Calculated properties

compound	symmetry	system	functional	result
Ni4Zn3Si2	P4/mmm	-	r2SCAN meta-GGA	formation energy from the elements -0.30 eV per atom
diiron phosphide (Fe₂P)	P6̄2m, No. 189	-	r2SCAN meta-GGA	rigidity modulus 117 GPa; elastic modulus 300 GPa
BaU₄Pt₅	Cmcm, No. 63	-	r2SCAN meta-GGA	formation energy from the elements -0.83 eV per atom
hexagonal YGaO₃(213̄0)	P6₃cm, No. 185	-	r2SCAN+rVV10	surface energy per unit area 1.21 J m⁻²
vanadium pentafluoride (VF₅)	Pnma, No. 62	-	derived from HSE06, and from the study of self-trapping (r2SCAN+rVV10, with the carrier's self-interaction removed), with any spin-orbit correction	calculated self-trapped electron level above the VBM (any SOC correction included in the gap) 2.76 eV
SnMoO₄	P2₁3, No. 198	-	r2SCAN meta-GGA	density ρ 4.71 g cm⁻³; energy above the convex hull of competing phases 98 meV/atom; atomisation energy per atom 5.27 eV per atom
Nb3W2Si3C	C2/m	(20-1) surface	r2SCAN+rVV10	surface energy per unit area 2.80 J m⁻²
ZnAl₂As₂Te	Pmn2₁, No. 31	-	HSE06 hybrid DFT	hole Fermi surface complexity factor (HSE06) 1.4; m_h* in the lightest direction (HSE06) 0.19 mₑ; maximum effective mass of holes over all directions with the HSE06 hybrid functional 2.83 mₑ; minimum vertical separation between the two highest valence bands near the VBM (HSE06) 0.11 eV; assured valence-band Fermi surface complexity factor N_v*K* from HSE06 1.4; assured m*_DOS,h (HSE06) 0.54 mₑ